When an interstitial H atom in the subsurface layers of the Ni/Si-terminated NiSi(111) slab (axes b < a < c, 1.3 H atoms/nm², most stable site 2.15 to 4.3 Å deep) is calculated with rev-vdW-DF2, the H z-coordinate relative to the top atoms of the clean slab (positive towards vacuum) is -3.74 Å, the distance from the hydrogen atom to its nearest nickel neighbor is 1.65 Å, the distance from the hydrogen atom to its nearest silicon neighbor is 1.97 Å and the Bader charge of the hydrogen atom is -0.22 e. We ran ωB97M-V/SMD//B3LYP-D4 with no outer waters and a literature proton hydration energy on the acid ionization [ReO3Cl(H2O)2](aq) ⇌ H⁺(aq) + [ReO3Cl(OH)(H2O)]⁻(aq) (remark: this method missed its lab check; the method's mean absolute error on like measurements is 4.1 log units) and found that its acid ionization constant (pK_a) at 25 °C is -1.8 and its standard reaction free energy ΔG° at 25 °C is -10.2 kJ/mol. We ran LDA on Ca-Hf co-doped wurtzite AlN with 12.5% Ca and 12.5% Hf on the cation sites (zero pressure, one Al36Ca6Hf6N48 SQS) (remark: not checked against measurements) and found that its lattice parameter a is 3.238 Å and its lattice constant c is 5.024 Å. When the gas-phase reaction HfCp2(OiPr)2 → HfCp2(OiPr) + OiPr is calculated with PBE0-D3(BJ) (remark: not checked against measurements), the reaction enthalpy for bond cleavage at 298 K is 406.7 kJ/mol and the ΔS(298 K, 1 bar) for the reaction is 205 J/(mol K).